LAK on r2SCAN geometries run on amorphous In-Ga oxide (In:Ga = 1:2), O atom (bonded to 2 In and 1 Ga at 1.84 to 2.19 Å), defect-free, quenched sample 2 (remark: such values missed their lab check; a learned potential made the glass) finished: electric quadrupole coupling constant C_Q of the O-17 nucleus = 4.66 MHz
DFT-r2SCAN run on alpha-quartz O2Si [P3221, trigonal], C replacing Si, lowest-energy configuration for each charge state (remark: the supercell may bias an open shell's anisotropy; not checked against measurements) finished: min eig(P_ij), elastic dipole tensor, q = +1, E_F − E_VBM = 0 (positive for expansion) = -6.6 eV, intermediate principal value of the elastic dipole tensor (positive = expansive) for charge state +1, Fermi level at the VBM = -5.3 eV, largest principal value of the elastic dipole tensor in charge state +1 with the Fermi level at the VBM (positive for lattice expansion) = 2.6 eV